Simulation summary

r2SCAN+U run on Fe2O4Sr [P21/c, No. 14] finished: distance to the next valence band of its spin = 0.00 eV
r2SCAN run on CuScSe2 [P3m1, No. 156] finished: shear modulus = 32.1 GPa, Young's modulus = 84.4 GPa, Poisson ratio = 0.32, density = 5.29 g/cm³, hydrostatic bulk modulus = 76.1 GPa, universal anisotropy index = 0.39; vs experimental value: CuScSe2 (trigonal, P-3): density 5.39 g/cm³ (X-ray)
r2SCAN run on In3Y5 [Cmmm, No. 65] finished: states at the Fermi level = 0.67 per eV per atom
r2SCAN run on LiO3 [Imm2, No. 44] finished: mean electron effective mass = 4.00 m_e
r2SCAN run on CuPbSm [P63/mmc, No. 194] finished: colour CIELAB (L*) = 73, colour CIELAB (a*) = 3, colour CIELAB (b*) = 8, colour CIELAB (C*) = 9
r2SCAN run on MnSiSm [P4/nmm, No. 129] finished: nearest neighbours (Mn–Si) = 2.57 Å, nearest neighbours (Sm–Si) = 3.05 Å
r2SCAN+rVV10 run on La4PS3 [Pm-3m, No. 221] finished: shear modulus = 47.2 GPa, Young's modulus = 120 GPa, Poisson ratio = 0.27, density = 5.49 g/cm³, hydrostatic bulk modulus = 85.5 GPa, universal anisotropy index = 1.6
r2SCAN+U+rVV10 run on Br4KMnTl [P21/m, No. 11] finished: mean Bader charge (K) = 0.85 e, mean Bader charge (Tl) = 0.72 e, mean Bader charge (Mn) = 1.27 e, mean Bader charge (Br) = -0.71 e
r2SCAN run on Ba2CaPd [Pnna, No. 52] finished: calculated band gap = 0.00 eV
r2SCAN+U+rVV10 run on MnGa2I8 [C2/m] finished: nearest neighbours (Ga–I) = 2.51 Å, nearest neighbours (Mn–I) = 2.89 Å
HSE06 run on Cs2Se5 [P212121, No. 19] finished: calculated least direct gap = 1.72 eV, calculated band gap with spin-orbit coupling = 1.68 eV
r2SCAN run on AuRhZr [I4mm, No. 107] finished: plasma frequency = 3.26 eV, rms Fermi velocity = 3.08 ×10⁵ m/s, resistivity times mean free path = 16.4 ×10⁻¹⁶ Ω m², lowest plasma frequency = 2.70 eV, highest plasma frequency = 3.50 eV, resistivity times mean free path along best axis = 14.2 ×10⁻¹⁶ Ω m²